{"compound": "La2GeI2", "system": "sheet", "method": "r2SCAN", "calculated widest gap near the Fermi level [eV]": 0.684, "calculated gap between filled and empty levels [eV]": 0.684}
{"compound": "monoclinic ordered PbS0.5Se0.5", "space_group": "#8", "system": "As(S) (site 3 of 3), x_As = 16.7%", "method": "HSE06", "calculated gap between filled and empty levels [eV]": 0.000}
{"compound": "triclinic Mg2Pt3Pd8", "space_group": "#2", "method": "PET-MAD-S 1.6 (machine-learned potential)", "volume [Å³ per atom]": 15.1}
{"compound": "hexagonal Ti4C2PSe", "space_group": "#187", "system": "Ge(C), 1 out of 8", "method": "r²SCAN+D3(BJ)-ATM", "density of states within about 0.4 eV of the Fermi level [states/eV per atom]": 0.414}
{"compound": "cubic Rh3Ni(111) surface", "space_group": "#221", "system": "thickness t = 6.4 Å", "method": "PBEsol", "mean distance to the nearest neighbour [Å]": 2.580, "distance between the film's outermost nuclei [Å]": 4.202, "shortest distance between two atoms [Å]": 2.569}
{"compound": "tetragonal WPt9In2", "space_group": "#123", "system": "Co(Pt) (site 3 of 4), 1 out of 18", "method": "r2SCAN", "lattice constant a [Å]": 3.977, "lattice constant c [Å]": 11.96, "mean distance from the doped site to its 12 nearest neighbours [Å]": 2.817, "change in volume per atom [%]": -0.826}
{"compound": "monoclinic Ga5N2As3", "space_group": "#5", "system": "neutral Va(N), 30-atom supercell, referenced to the pure elements", "method": "r2SCAN", "defect formation energy [eV]": 2.31}
{"compound": "rhombohedral ordered Mg0.2Hg0.4Zn0.4Te", "space_group": "#160", "method": "HSE06", "lattice constant a [Å]": 4.506, "lattice constant c [Å]": 55.35, "density [g/cm³]": 6.112, "mean distance to the nearest neighbour [Å]": 2.729, "shortest distance between two atoms [Å]": 2.661}
{"compound": "KH2CoPO5", "space_group": "Pmn21", "system": "Si substituting for P, 1 in 4", "method": "PBEsol", "calculated gap between filled and empty levels [eV]": 0.000}
{"compound": "tetragonal La3Fe2N3P2", "space_group": "#139", "method": "PET-OMat-S (machine-learned potential)", "bulk modulus [GPa]": 147}
{"compound": "tetragonal HfZrAg(100) surface", "space_group": "#107", "system": "thickness t = 6.4 Å", "method": "HSE06", "calculated band gap [eV]": 0.00}
{"compound": "La4Bi2AsN2", "space_group": "C2/m", "system": "(010) surface, 4.2 Å film", "method": "r2SCAN", "density of states within about 0.2 eV of the Fermi level [states/eV per atom]": 0.792}